r²SCAN gives Mg2HgBe2S5 (#119) (at a pressure of 1.5 GPa) a total (electronic + ionic) dielectric constant of 10.3.

r²SCAN gives CsTlTeSe4 (#8) (remark: doubtful) a total (electronic + ionic) dielectric constant of 24.3.

GGA-PBEsol predicts that Ba2Ag5YSe5S (#8) (remark: doubtful) has a total (electronic + ionic) dielectric constant of 16.6.

r²SCAN predicts that HfZrGe2O8 (#119) (-1.5% biaxial strain parallel to (100)) has a total (electronic + ionic) dielectric constant of 13.4.

GGA-PBEsol gives Ba4B2O6BrCl (#156) a total (electronic + ionic) dielectric constant of 9.5.

Measurements on unstrained MgTe (β, wurtzite, P63mc) find a static permittivity of 6.1. AM05 gives NiAs-type magnesium telluride (-1.5% biaxial strain parallel to (11-20)) a total (electronic + ionic) dielectric constant of 18.1.

GGA-PBEsol predicts that RbLi2BiBrCl5 (#1) has a total (electronic + ionic) dielectric constant of 9.1.

GGA-PBEsol predicts that BeCu2SiS4 (#121) (ε_biax = +3% in the (100) plane, all other strains zero) (remark: doubtful) has a total (electronic + ionic) dielectric constant of 9.8.

Experimentally, ZnO (hexagonal, P63mc) has a static permittivity of 8.2. GGA-PBEsol gives zinc(II) oxide (ZnO) (#186) (remark: doubtful) a total (electronic + ionic) dielectric constant of 10.7.

GGA-PBEsol predicts that Ba2La2O2S3 (#12) (remark: doubtful: it relaxed to a cell whose proportions differ from the given one's by over 8%) has a total (electronic + ionic) dielectric constant of 16.1.

r²SCAN predicts that Mg4InGaBi2N8 (Pm) (remark: doubtful) has a total (electronic + ionic) dielectric constant of 11.3.

GGA-PBEsol gives Li3Tl2Br5 (#12) a total (electronic + ionic) dielectric constant of 14.6.

AM05 predicts that K2CaCdSb2 (#115) (remark: doubtful) has a total (electronic + ionic) dielectric constant of 14.6.

As measured, CdS (hexagonal, P63mc) has a static permittivity of 9.1 (298 K). r²SCAN gives cadmium sulphide (CdS) (#160) a total (electronic + ionic) dielectric constant of 8.9.

GGA-PBEsol gives Ba3SSe2 (#71) a total (electronic + ionic) dielectric constant of 14.4.

r²SCAN predicts that sodium yttrium oxide (NaYO2) (#194) ([11-20] axis strained by +2%, remaining dimensions unchanged) has a total (electronic + ionic) dielectric constant of 15.1.

GGA-PBEsol gives CaHgF4 (#123) (m/n superlattice, m = 1, n = 1) a total (electronic + ionic) dielectric constant of 9.4.

GGA-PBEsol predicts that Mg6SSe2Te3 (#6) (+2.4% biaxial strain parallel to (100)) has a total (electronic + ionic) dielectric constant of 8.1.

r²SCAN predicts that KCuCl2 (#166) (-1% biaxial strain parallel to (0001)) has a total (electronic + ionic) dielectric constant of 3.3.

Experimentally, MgS (rock salt, Fm-3m) has a static permittivity of 11. r²SCAN predicts that magnesium sulphide (MgS) (#136) has a total (electronic + ionic) dielectric constant of 6.1.

r²SCAN predicts that Ca4AsSeSCl (#119) has a total (electronic + ionic) dielectric constant of 12.0.

GGA-PBEsol predicts that Be2CdZn2S5 (#160) has a total (electronic + ionic) dielectric constant of 8.9.

GGA-PBEsol gives ScCuSe2 (#113) (remark: doubtful) a total (electronic + ionic) dielectric constant of 22.8.

GGA-PBEsol predicts that In2Al3As3P2 (R3m) (+1% biaxial strain in the (0001) plane, other dimensions held) (remark: doubtful) has a total (electronic + ionic) dielectric constant of 12.9.

GGA-PBEsol predicts that BaSr2Tl3S3Cl3 (#8) has a total (electronic + ionic) dielectric constant of 10.5.

r²SCAN predicts that YSc2In2N5 (#8) has a total (electronic + ionic) dielectric constant of 46.9.

r2SCAN+D3(BJ)-ATM gives Ca3CdO4 (#47) (-0.5% biaxial strain parallel to (001)) a total (electronic + ionic) dielectric constant of 14.1.

r²SCAN gives ZnSiPSb (#9) (ε_biax = +1.5% in the (001) plane, all other strains zero) (remark: doubtful) a total (electronic + ionic) dielectric constant of 14.0.

GGA-PBEsol gives barium indate (Ba2In2O5) (#46) (remark: doubtful) a total (electronic + ionic) dielectric constant of 15.5.

r²SCAN predicts that Ba2MgF6 (#139) (+1.5% biaxial strain parallel to (001)) has a total (electronic + ionic) dielectric constant of 13.9.

In the lab, unstrained ZnTiO3 (R-3) shows a static permittivity of 20 (at 1 MHz). GGA-PBEsol gives ilmenite-type zinc metatitanate (#148) (ε_biax = +2.4% in the (0001) plane, all other strains zero) a total (electronic + ionic) dielectric constant of 33.5.

GGA-PBEsol predicts that CaAgPO4 (#82) has a total (electronic + ionic) dielectric constant of 7.0.